Simulation summary

rhombohedral ordered LiCd0.5Zn0.5P (R3m, no. 160), ε_[1-100] = -4.5%, uniaxial; HSE06@PBE; calculated band gap 1.5 eV
TiN (P63/mmc), +1% uniaxial strain along [11-20]; GFN1-xTB (tight binding); energy relative to the unstrained cell 1.098 meV/atom; uniaxial stress, positive in tension 3.327 GPa
trigonal ordered GaP0.5As0.5 (P3m1, no. 156); r2SCAN; calculated smallest direct gap 1.118 eV; vs observed: GaP0.5As0.5 (alloy, F-43m): smallest direct gap 2.04 eV (polycrystal, 1e+17 carriers per cm³, 300 K, electroreflectance)
Co4GeSi3 (P21); PBE; shortest distance from Co to its first shell of neighbours 2.312 Å; longest distance from Co to its first shell of neighbours 2.818 Å
rhombohedral manganese copper oxide Mn3CuO4 (R-3m, no. 166); PBE; calculated band gap 0.0 eV
orthorhombic tin lead germanide SnPbGe2 (Pmn21, no. 31); r2SCAN; lattice constant a 4.403 Å; lattice constant b 8.819 Å; lattice constant c 6.237 Å; density 6.460 g/cm³; mean distance to the nearest neighbour 2.676 Å; shortest distance from Pb to its first shell of neighbours 2.727 Å
GeSi3O8 (Immm), +2.25% shear strain between [010] and [100]; PBE0@PBE; calculated band gap 6.7 eV
tetragonal TiNbRu2 intermetallic (P4/mmm, no. 123); PBE; elastic constant C13 181.7 GPa; elastic constant C33 309.9 GPa; elastic constant C44 85.02 GPa; Poisson's ratio (Hill average) 0.335; longitudinal speed of sound in a polycrystal 6.026 km/s; transverse speed of sound in a polycrystal 3.000 km/s